## ordered W0.5Mo0.5Si2 (space group Cmmm, No. 65), (010) facet, 3.9 Å film
PBE results
density of states within about 0.2 eV of the Fermi energy: 1.126 states/eV per atom

## CuSn4, (110)-oriented film, about 8 Å thick, with Al for the outermost Sn
PBE results
remark: doubtful
density of states within about 0.2 eV of the Fermi energy: 0.369 states/eV per atom

## Al, (001)-oriented film, about 10 Å thick
PBEsol+SOC results
density of states within about 0.2 eV of the Fermi energy: 0.475 states/eV per atom

## Ag (space group Fm-3m, No. 225), (001) facet, 6.1 Å film
SCC-DFTB (tight binding) results
density of states within about 0.2 eV of the Fermi energy: 0.425 states/eV per atom

## WMo (space group Imma), (010) surface, 8.9 Å film
LDA results
density of states within about 0.2 eV of the Fermi energy: 0.819 states/eV per atom

## LaYSi (space group I4/mmm), (100) surface, 8.9 Å film
PBEsol results
density of states within about 0.2 eV of the Fermi energy: 1.333 states/eV per atom

## AgO, (101) film, about 8 Å thick
PBEsol results
density of states within about 0.2 eV of the Fermi energy: 0.579 states/eV per atom

## Hf5NbC6 (space group C2/m, No. 12), (010) facet, 14.7 Å film
r2SCAN results
density of states within about 0.2 eV of the Fermi energy: 0.255 states/eV per atom

## L10 TiAl, (110) facet, 12.0 Å film
LDA results
density of states within about 0.2 eV of the Fermi energy: 0.954 states/eV per atom

## TiH2, (111)-oriented film, about 10 Å thick
PBE results
density of states within about 0.2 eV of the Fermi energy: 0.745 states/eV per atom

## Nb2AsP (space group Imm2), (010) surface, 5.1 Å film
PBE results
density of states within about 0.2 eV of the Fermi energy: 0.933 states/eV per atom

## rock-salt TiC (space group Fm-3m, No. 225), (110) facet, 15.3 Å film
PBEsol results
density of states within about 0.2 eV of the Fermi energy: 0.335 states/eV per atom

## WAl4 (space group I4/m, No. 87), (110) facet, 9.3 Å film
PBE results
density of states within about 0.2 eV of the Fermi energy: 0.504 states/eV per atom

## D022 NbPd3 (space group I4/mmm, No. 139), (100) facet, 7.8 Å film
PBE results
density of states within about 0.2 eV of the Fermi energy: 0.908 states/eV per atom

## NiAuSn2 (space group P-3m1, No. 164), (11-20) facet, 12.5 Å film
r2SCAN results
density of states within about 0.2 eV of the Fermi energy: 0.568 states/eV per atom

## WSiC2 (space group P3m1, No. 156)
r2SCAN results
density of states within about 0.2 eV of the Fermi energy: 0.254 states/eV per atom
mean Fermi speed: 4.810 10⁵ m/s

## NbMoS4 (space group Cm, No. 8)
PBE results
density of states within about 0.2 eV of the Fermi energy: 0.487 states/eV per atom

## W2MoSi6 (space group C2/m, No. 12), (100) facet, 11.7 Å film
r2SCAN+SOC results
density of states within about 0.2 eV of the Fermi energy: 0.296 states/eV per atom

## TiCo2Al (space group P4/mmm, No. 123), (110) facet, 4.1 Å film
PBEsol results
density of states within about 0.2 eV of the Fermi energy: 0.892 states/eV per atom

## LiGa3 (space group Pm-3m, No. 221), (111) facet, 7.0 Å film
PBE results
remark: doubtful
density of states within about 0.2 eV of the Fermi energy: 0.394 states/eV per atom

## CdO (space group Fm-3m), (001) surface, 18.8 Å film
LDA results
density of states within about 0.2 eV of the Fermi energy: 0.214 states/eV per atom

## ZnSiP2 (space group R3m, No. 160), (11-20) facet, 5.7 Å film
PBEsol results
density of states within about 0.2 eV of the Fermi energy: 0.351 states/eV per atom

## Ag3Sn (space group Pmmn), (100) surface, 4.8 Å film
PBEsol results
density of states within about 0.2 eV of the Fermi energy: 0.465 states/eV per atom

## W2Mo, (001) film, about 14 Å thick
r2SCAN results
density of states within about 0.2 eV of the Fermi energy: 0.735 states/eV per atom

## Ni3Sb4 (space group C2/m, No. 12)
PBEsol results
density of states within about 0.2 eV of the Fermi energy: 0.481 states/eV per atom

## PtSeTe (space group Cm, No. 8), (010) facet, 5.9 Å film
PBEsol results
density of states within about 0.2 eV of the Fermi energy: 0.432 states/eV per atom

## NaTl (space group Fd-3m, No. 227), (001) facet, 7.5 Å film
PBEsol results
remark: doubtful
density of states within about 0.2 eV of the Fermi energy: 0.600 states/eV per atom

## AuIn4 (space group Ccce), (001) surface, 9.6 Å film
PBE+D3(BJ) results
density of states within about 0.2 eV of the Fermi energy: 0.369 states/eV per atom

## Cu, (110)-oriented film, about 10 Å thick, with Rh for the outermost Cu
LDA results
density of states within about 0.2 eV of the Fermi energy: 0.890 states/eV per atom

## HfPtSe2Te2 (space group Pm, No. 6), two-dimensional structure, 1 layer
r2SCAN results
density of states within about 0.2 eV of the Fermi energy: 0.193 states/eV per atom

## IrO2 (space group P42/mnm, No. 136)
r2SCAN+rVV10 results
density of states within about 0.2 eV of the Fermi energy: 0.472 states/eV per atom

## PbSnSe3 (space group R3m), sheet, 3 layers
rev-vdW-DF2 results
density of states within about 0.2 eV of the Fermi energy: 0.312 states/eV per atom